{"formula": "Au10Ga2Al33N35", "sg": "P3m1", "case": "wavelength: 555, thickness: 200", "xc": "r²SCAN, from the optical spectrum", "free-carrier plasma energy [eV]": 2.73}
{"formula": "BiRu2Y5", "sg": "#140", "case": "(001) slab", "xc": "DFT-r2SCAN", "work function [eV]": 3.70}
{"formula": "Ga2Se5", "sg": "#5", "xc": "r²SCAN+rVV10", "formation energy from the elements [eV/atom]": -0.47}
{"formula": "Sc2SiBSe", "sg": "#160", "case": "spin-orbit: if heavy", "xc": "DFT-r2SCAN", "minimum over directions of the phonon-limited resistivity ρ at 300 K (r2SCAN, with SOC correction if any) [μΩ·cm]": 11.45, "resistivity anisotropy ρ_max/ρ_min (r2SCAN, with any spin-orbit correction)": 5.19, "phonon-limited resistivity at 77 K from the Ziman formula (r2SCAN, including any spin-orbit correction) [μΩ·cm]": 1.30, "temperature coefficient of the phonon-limited resistivity at 300 K (r2SCAN, with any spin-orbit correction) [% per K]": 0.427, "Drude momentum relaxation time of electrons at 300 K in r2SCAN, with any spin-orbit coupling correction included [fs]": 17.2, "plasma frequency (r2SCAN, with any SOC correction) [eV]": 4.26}
{"formula": "CaCo6O12", "sg": "P-1", "xc": "r²SCAN+U", "bulk modulus B [GPa]": 83}
{"formula": "AlPS4 (aluminum thiophosphate)", "sg": "#112", "case": "(001) slab", "xc": "r²SCAN+rVV10", "surface energy per unit area [J/m2]": 0.14}
{"formula": "NaPd4Sn4", "sg": "I4/m", "xc": "DFT-r2SCAN", "formation energy from the elements [eV/atom]": -0.36}
{"formula": "HgGaAlGeAs4", "sg": "Pc", "xc": "AMSET (on HSE06's bands)", "electron mobility (μe) in the PD [cm2/V·s]": 4195.9, "hole mobility in the photodiode [cm2/V·s]": 185.3}
{"formula": "rock-salt zinc oxide", "sg": "#225", "xc": "DFT-r2SCAN", "formation energy from the elements [eV/atom]": -1.52, "measured": "ZnO (wurtzite, P63mc): formation enthalpy = -83.17 kcal/mol, or -1.803 eV/atom"}
{"formula": "Hf7Pb2O16", "sg": "#148", "xc": "DFT-r2SCAN", "calculated density [g/cm3]": 10.07, "E_hull (compound itself excluded from the hull) [meV atom⁻¹]": 23, "atomization energy per atom [eV/atom]": 7.19}
{"formula": "Sb4B2O9", "sg": "#4", "case": "gap: HSE06, wavelength: 589, thickness: 500", "xc": "r²SCAN with independent particles and HSE06's gap, at 589 nm", "refractive index at 589 nm (for photon energies below the direct gap)": 1.71, "birefringence at 589 nm (if below the direct band gap)": 0.178}
{"formula": "Nb2LaCaO3N3", "sg": "#26", "xc": "DFT-HSE06", "calculated minimum vertical gap between the valence and conduction bands [eV]": 3.05, "calculated density [g/cm3]": 5.79}
{"formula": "Ni2MgGe", "sg": "#225", "xc": "DFT-PBEsol", "bulk modulus B [GPa]": 144}
{"formula": "CdSn2I6", "sg": "R-3", "xc": "DFT-HSE06", "calculated VBM–CBM gap [eV]": 2.68}
{"formula": "Al4Rh2O9", "sg": "P-3c1", "case": "temperature: 300", "xc": "DFT-HSE06", "component of the lattice thermal conductivity tensor along c at 300 K (DFT-HSE06, BTE) [W/m-K]": 25.50}
{"formula": "SnPb2As2", "sg": "#166", "xc": "vdW-DF3-opt2", "formation energy from the elements [eV/atom]": -0.03}